{"formula": "TiSi (titanium monosilicide)", "sg": "No. 65", "case": "neutral titanium vacancy (V_{Ti}), 32-atom cell, Si-rich", "xc": "MACE-MPA-0 (machine-learned potential)", "defect formation energy [eV]": 0.10}
{"formula": "AlB2-type yttrium diboride", "sg": "No. 191", "case": "(11-20) face, 6.5 Å film", "xc": "PET-OMat-S (machine-learned potential)", "surface energy [J/m2]": 1.79}
{"formula": "intermetallic TiTaAl6", "sg": "No. 65", "case": "neutral titanium on the tantalum site (Ti_{Ta}), 32-atom cell, from the pure elements", "xc": "PET-OMAD-S (machine-learned potential)", "defect formation energy [eV]": -0.36}
{"formula": "indium gallium nitride InGaN2", "sg": "No. 160", "case": "neutral gallium vacancy (V_{Ga}), 28-atom cell", "xc": "PBEsol", "net spin moment of the cell [μB]": 2.922, "largest spin moment on one atom [μB]": 0.436}
{"formula": "TiSn2S4Se2", "sg": "P3m1", "case": "neutral Ti interstitial, 36-atom cell, from the pure elements", "xc": "SevenNet-0+D3(BJ) (machine-learned potential)", "defect formation energy [eV]": -2.81}
{"formula": "Ti4C3N", "sg": "No. 166", "case": "phosphorus on the nitrogen site (P_{N}), 1 in 4", "xc": "PBEsol", "density of states within about 0.4 eV of the Fermi level [states/eV per atom]": 0.212}
{"formula": "K2Zn6O7", "sg": "P42/mnm", "case": "(110) surface, 7.7 Å film", "xc": "r2SCAN", "surface energy [J/m2]": 1.09}
{"formula": "Rb2S3", "sg": "Cmc21", "xc": "PET-OMAD-S (machine-learned potential)", "energy of formation [eV/atom]": -0.83}
{"formula": "YScInAlO6", "sg": "No. 146", "xc": "LDA", "volume [Å³/atom]": 11.4}
{"formula": "KO4Br", "sg": "No. 88", "case": "barium on the potassium site (Ba_{K}), 1 in 4", "xc": "PET-OMat-S (machine-learned potential)", "substitution energy [eV]": -2.57}
{"formula": "SnSiO4", "sg": "No. 141", "case": "neutral tin vacancy (V_{Sn}), 36-atom cell", "xc": "PBEsol", "net spin moment of the cell [μB]": 4, "largest spin moment on one atom [μB]": 0.427}
{"formula": "MoCrAl", "sg": "I4mm", "case": "(110) surface, 10.8 Å film", "xc": "PBEsol", "remark": "doubtful", "surface energy [J/m2]": 2.41}